compound, space group, case, method, remark, result
second intermediate in the aqueous cleavage of the Si-O bond of Si(OCH3)2(CH2OC(O)(CH2CH2CH3))-OCH3 by acid hydrolysis with H3O⁺, -, "3 further explicit waters, etchant at 1 mol/L, associative path; at this point: adduct", ωB97M-V/SMD//B3LYP-D4, -, Si-O Wiberg bond order (bond to the leaving group) 0.39; q_IAO(central Si) 1.74 e; partial charge on the leaving oxygen from intrinsic atomic orbital analysis -0.56 e
clean C54-TiSi2(001), -, "inhibitor layer of butylphosphonic acid (bound by BuPO3H2 → PC4H10O3* + H*), in-plane cell area 1.57 nm², areal density of 0.6 molecules/nm²", r2SCAN+rVV10, sensitive to the site; the slab has a lower form, average length of the O–Ti bonds anchoring the molecules to the surface 2.03 Å; mean Bader charge of the largest adsorbed fragment of a molecule -0.76 e; change in surface dipole moment per simulation cell from the uninhibited surface (positive when its positive end faces outward) 0.35 e Å
m-ZrO2, -, "H_i-F_O pair, charge +1, spin 1/2, on the O site with 3 Zr at a mean 2.09 Å, about C1 symmetry, nucleus: O with 4 Zr at 2.11 to 2.31 Å, 2.11 Å from the atom with the most spin", DD-PBE0 on HSE06 geometries, this charge is never the stable one, "¹⁷O Fermi contact term 0.04 MHz; axial component of the ¹⁷O hyperfine tensor, (A∥ − A_iso)/2 -7.40 MHz; nuclear quadrupole coupling constant of ¹⁷O 0.43 MHz; N↑ − N↓ in the atom's Voronoi cell 0.081 electrons"
a shorted capacitor of wurtzite Al0.67Sc0.33N (0001) between Ta-ended TaC(111) electrodes, -, "8 cation planes thick, ordered alloy with zigzag chains of the rarer cation, rock-salt TaC strained to fit the film, abrupt single-domain model", self-consistent HSE06 on r2SCAN+rVV10 geometries, "the same calculation in HSE06 missed its lab check; carriers spilled into the film in r2SCAN+rVV10, so barriers and fields reflect a pinned band edge, not the interface; a hybrid is unreliable in the metal", Φn (P pointing away from the interface) 1.28 eV; n-type SBH (polarization into the interface) -0.14 eV; p-type Schottky barrier with polarisation pointing away from the interface 2.55 eV; hole Schottky barrier height with polarization pointing toward the interface 3.97 eV
O out-diffusion at Al-terminated Al3Ti(110), -, "absorbed O (up to 2.15 Å deep) to adsorbed, each in its lowest-energy site, 1.4 atoms/nm²", RPBE + harmonic transition-state theory on rescaled rev-vdW-DF2 geometries and vibrations, not checked against measurements, log10 k (k in s⁻¹) at 200 °C 9.3; log10 k (k in s⁻¹) at 300 °C 9.9; log10 k (k in s⁻¹) at 400 °C 10.3
the gas-phase dissociative electron attachment e⁻ + MoCl4(NEt2) → MoCl4 + NEt2⁻, -, -, B2GP-PLYP-D3(BJ)//ωB97X-D3(BJ), not checked against measurements, thermodynamic energy threshold E_thr at 0 K 1.52 eV
CCHCHCHC(C)CHC adsorbed on Ru(0001) already carrying 3.9 O adatoms per square nanometre, -, surface cell area 1.02 nm², rev-vdW-DF2, -, shortest C–Ru bond length between adsorbate and surface 1.97 Å; longest C-C bond length in the adsorbate 1.49 Å
Ga, Cmcm, -, PBEsol, not checked against measurements; the lattice has imaginary phonons at 295 K in one or more functionals, "(ρ₀λ)_a, constant mean free path 7.64 ×10⁻¹⁶ Ω m²; b-axis ρ₀λ figure of merit in the constant-mean-free-path approximation 7.73 ×10⁻¹⁶ Ω m²; ρ₀λ product along c (constant mean free path approximation) 5.53 ×10⁻¹⁶ Ω m²; directionally averaged resistivity–mean free path product, constant-λ approximation 6.80 ×10⁻¹⁶ Ω m²"
dissociative electron attachment to gas-phase SiH2(CO) producing SiH2⁻ and CO, -, -, ωB97M-V//ωB97X-D3(BJ), not checked against measurements, thermodynamic energy threshold E_thr at 0 K -0.03 eV
N_O defect in melt-quenched amorphous InGaZnO4 (quench rate: 3 K/ps), -, O site originally coordinated by Zn (1.99 Å) and two In (2.03 and 2.05 Å), DD-PBE0, "a learned potential made the glass; not checked against measurements, and a related check on crystals missed; one site in one model", (+1/-1) charge transition level below the CBM 1.37 eV; (+1/-1) charge transition level above the VBM 2.30 eV
gas-phase reaction cyclo[CH(CH3)CH2CH2CH2CH2CH2] → cyclo[C(CH3)CH2CH2CH2CH2CH2] + H, -, -, RPBE//PBE0-D3(BJ), not checked against measurements, reaction enthalpy ΔrH at T = 298 K 366.3 kJ/mol
bixbyite In2O3, -, "Ta_In defect, C2 site of the In sublattice, net charge +2, 1x10^20 defects per cm^3, ignoring scattering by free electrons and holes", r2SCAN + T-matrix and Boltzmann transport, this method missed its lab check on dopants that give free carriers; the defect's scattering is probably a little low, average phonon-defect scattering rate at 0.5 THz 0.021 ns⁻¹; average phonon-defect scattering rate at 1 THz 0.35 ns⁻¹; average phonon-defect scattering rate at 1.5 THz 2.0 ns⁻¹; average phonon-defect scattering rate at 2 THz 8.2 ns⁻¹; average phonon-defect scattering rate at 3 THz 50 ns⁻¹; average phonon-defect scattering rate at 4 THz 58 ns⁻¹
monoclinic HfO2, P21/c, "Bi on Hf's site, charge +1, atom: Hf with 7 O at 2.04 to 2.28 Å, 3.5 Å from the defect", HSE06 ΔSCF on r2SCAN geometries, "such values missed their lab check, which had only other elements; the frozen core may make Hf's shifts 10 to 20% too large", ΔEB(Hf 4f) relative to the perfect crystal 0.25 eV
4H-SiC, P63mc, "interstitial Ir, net spin 0 μB at charge +3 and 1 μB at charge +2", DD-r2SCAN, "one charge is never the lowest (negative U); such barriers missed their lab check, and real ones can be far lower", "Marcus barrier for conduction-band electron capture by the +3 charge state 1.43 eV; classical hole trapping barrier from configuration-coordinate potential energy curves, defect charge +2 before capture 0.25 eV; Marcus activation energy for hole capture by the defect in charge state +2 0.43 eV"
amorphous In-Ga-Zn oxide (In:Ga:Zn = 2:1:3), -, "Ga atom (bonded to 5 O at 1.82 to 2.10 Å), defect-free, quenched sample 1", r2SCAN, such values missed their lab check; a learned potential made the glass, ⁷¹Ga C_Q 18.6 MHz; electric-field-gradient (EFG) asymmetry η 0.60
rhombohedral AlF3, -, Fe_Al defect, HSE06, a further charge may be stable; this method missed its lab check, lower limit of the stable charge states -1 e
gas-phase ligand-exchange TS for NbCl5 + SiH(CH3)3 → NbHCl4 + SiCl(CH3)3, -, singlet-state reaction, ωB97X-D3(BJ), -, interatomic distance R(Nb-Cl) of the cleaving bond 2.54 Å; Mayer bond order for the Nb-Cl bond being cleaved 0.63; interatomic distance R(Si-H) of the cleaving bond 1.79 Å; Mayer bond order for the Si-H bond being cleaved 0.26; r_Nb–H (forming bond) 1.77 Å; Mayer bond index for the forming Nb-H bond 0.63
"amorphous mixed oxide of indium, gallium and zinc in the atomic proportions 1:1:2", -, "O atom (bonded to 1 Ga and 2 Zn; 3.32 Å from the defect) at an O vacancy (charge +2; the missing O was bonded to 1 Ga and 2 Zn; nearest metals Zn at 2.4 Å, Zn at 2.5 Å, Ga at 3.0 Å, Zn at 3.6 Å and Zn at 3.6 Å)", r2SCAN, "not checked against measurements; a learned potential made the glass; without the cell's charged background, about 0.2 eV higher per unit of positive charge; with the core hole its sign may differ", initial-state O 1s core-level shift (CLS) from the mean O binding energy in the defect-free film 0.45 eV; initial-state O 1s core-level binding energy shift relative to the same atom in the defect-free structure 0.40 eV
Si2H6/Si-terminated TaSi2(10-12) with an I precoverage of 6.5 nm⁻², -, surface cell area 1.53 nm², r2SCAN+rVV10//rev-vdW-DF2, the same calculation in rev-vdW-DF2 missed its lab check on clean surfaces; the surface itself rearranges; an adsorbed state may be short-lived; the search may have missed a lower arrangement of the layer, adsorption energy E_ads (negative = bound) -0.39 eV
gas-phase reaction e + CoHCl2 → CoHCl⁺ + Cl + 2e with rearrangement of the fragment ion, -, -, B2GP-PLYP-D3(BJ)//ωB97X-D3(BJ), not checked against measurements; spin-contaminated, thermodynamic energy threshold E_thr at 0 K 10.67 eV
gas-phase dissociation Te(SiMe3)Cl → Te(SiMe3) + Cl, -, -, ωB97M-V//ωB97X-D3(BJ), not checked against measurements, 0 K bond dissociation energy 2.59 eV
dissociation of adsorbed CH2OH into adsorbed HCHO and H on the Al/Ni-terminated NiAl(110) surface, -, -, rev-vdW-DF2, -, "r(O···H) of the scissile bond in the transition structure 1.36 Å; imaginary frequency of the transition state (magnitude, rigid slab) 997 1/cm; Bader charge on the adsorbate in the transition state (net) -0.91 e; zero-point energy contribution to the forward activation barrier -0.20 eV"
clean TiN(100) surface, -, "reaction [C4H7O]* + Ru(EtCp)2 → EtCp* + [C4H7O]Ru(EtCp)* (Ru(EtCp)2 = bis(ethylcyclopentadienyl)ruthenium) at a full inhibitor layer of butanal (bound by butanal → C4H7O* + ½ H2; 5.6 per nm²), less one molecule per cell,, 1.78 nm² slab cell, gas phase at 10 Pa", transition-state theory on rev-vdW-DF2//r2SCAN+rVV10, "not checked against measurements; from a constrained structure, not a true saddle; with estimated vibrations", "log10 k_fwd (k_fwd in s⁻¹, adsorbed reactant) at 250 °C -29.2"
m-Hf0.25Zr0.75O2 (space group P21/c) with uncompensated oxygen vacancies at 1.56% of oxygen sites, -, "zero stress, one Zr24Hf8O63 special quasirandom structure (SQS)", HSE06 on r2SCAN+rVV10 geometries, not checked against measurements, "highest occupied electronic level measured from that of the polar Pca2_1 structure, with energies lined up at the anions -0.06 eV; CBM relative to the polar Pca21 phase's CBM, anion-aligned -0.16 eV"
ionizing collision of an electron with a free IrO2Br molecule producing IrOBr + O⁺ + 2e, -, -, PBE0-D3(BJ)//ωB97X-D3(BJ), not checked against measurements, thermodynamic energy threshold E_thr at 0 K 18.73 eV
a bilayer of WSSe (S-W-Se from the bottom) in AbA CbC stacking, -, "sites lettered from the bottom, anions in capitals", rev-vdW-DF2 with spin-orbit coupling, not checked against measurements, vacuum-aligned VBM at K (upper-side vacuum) -4.436 eV; fraction of the VBM state localized on layer 1 from the bottom 99 %; fraction of the VBM state localized on layer 2 from the bottom 1 %; conduction band edge at a fraction 0.55 of the path from Γ to K with respect to the vacuum level above the slab -3.646 eV; fraction of the CBM state localized on layer 1 from the bottom 7 %; fraction of the CBM state localized on layer 2 from the bottom 93 %
aqueous [Fe(CN)4(H2O)2]²⁻, -, "octahedral, singlet, ligand bound by 4 C; ligand, in any protonation state: cyanide", ωB97M-V/SMD//B3LYP-D4 with no outer waters, a species may have a lower form, intrinsic atomic orbital (IAO) charge of the Fe atom 0.75 e; mean IAO partial charge per coordinated CN -0.75 e; average H2O ligand charge (IAO) 0.12 e; intrinsic atomic orbital (IAO) charge of the most positive hydrogen 0.426 e
reaction Ru(acac)2(CO)2(g) + 1/3 Si3H8(g) → RuSi(s) + 2 CH3CHO(g) + 2 C2H4(g) + 4 CO(g) + 1/3 H2(g), -, acac: acetylacetonate, ωB97M(2) with measured sublimation enthalpies and rev-vdW-DF2's formation energy of the solid, the same calculation in ωB97M-V missed its lab check, enthalpy change of the reaction at 298 K 3.29 eV
copper at the coincidence-lattice interface between Ru(0001) and the N-terminated (0001) face of WC-type TaN, -, "1.01 nm² of interface per solute atom, surface cell ratio 16:13, relative rotation 13.9°, residual TaN strain 2.2% / 2.2%", RPBE, "the same calculation in r2SCAN missed its lab check; an idealized interface, with no sites tried inside the TaN; the fracture surfaces are metastable", "solute-induced change in the work of separation per solute atom in the Rice-Wang model, solute on the Ru side after fracture (negative = embrittling) -0.01 eV"
an O vacancy with added F near the interface of amorphous Al2O3 on amorphous In3GaZn2O8, -, 0.6 Å into the amorphous In3GaZn2O8 from interface 2, HISS, one site in one model; shallow levels aren't counted, thermodynamically stable charge state for all Fermi levels in the gap of amorphous In3GaZn2O8 1 e
"Co(0001), with a full layer of H in fcc hollows", -, "band of the up-and-down vibration of H bonded to three Co (mixed with the in-plane vibration of H bonded to three Co; 16 modes per cell), cell area 0.8 nm²", PBEsol, not checked against measurements, IR intensity per cell from the dynamic dipole normal to the surface 0.1 km/mol
exchange reaction TaCl5(g) + Si2H6(g) → TaHCl4(g) + SiH3SiH2Cl(g), -, -, transition-state theory with Eckart tunneling on CCSD(T)//ωB97X-D3(BJ), "not checked against measurements; its basis overbinds saddles with such heavy atoms, so the barrier is probably too low", log10 of the bimolecular rate constant in cm³/(molecule·s) at 100 °C (high-pressure limit) -25.3; log10 of the bimolecular rate constant in cm³/(molecule·s) at 200 °C (high-pressure limit) -22.9; log10 of the bimolecular rate constant in cm³/(molecule·s) at 300 °C (high-pressure limit) -21.4; log10 of the bimolecular rate constant in cm³/(molecule·s) at 400 °C (high-pressure limit) -20.3